Computed values

* Tl-doped ZnO (P63mc, 2.78% of Zn sites substituted, 1.2×10²¹ cm⁻³), neutral dopants in a periodic supercell, undoped r2SCAN lattice parameters, without SOC: HSE06 on r²SCAN geometries (remark: not checked against measurements; unreliable, as the coarse k-mesh may polarize the carriers falsely; its carriers are neither clearly free nor bound) total moment μ_tot per dopant 1 μ_B, local magnetic moment of Tl 0.24 μ_B, moment carried by the atoms neighbouring thallium 0.43 μ_B
* InGaZnO4 (R3m) with [Nb_In] = 7.7×10²⁰ cm⁻³ (6.25% of all In sites), Ga and Zn in different layers, q = 0 dopant with periodic images, r2SCAN lattice of the undoped host, site point group 3m, no SOC: LAK on r²SCAN geometries (remark: not checked against measurements; another form is close in energy, and other methods may prefer it) total moment μ_tot per dopant 0.97 μ_B, local magnetic moment of Nb 0.78 μ_B, moment carried by the atoms neighbouring niobium 0.00 μ_B
* SiGe (F-43m) with V on 1.56% of the Si sites (3.7×10²⁰ cm⁻³), ordered alloy, periodic array of neutral dopants, at the undoped r2SCAN lattice, no spin-orbit coupling: TASK on r²SCAN geometries (remark: not checked against measurements) total moment μ_tot per dopant 2.56 μ_B, local magnetic moment of V 2.40 μ_B, moment carried by the atoms neighbouring vanadium -0.24 μ_B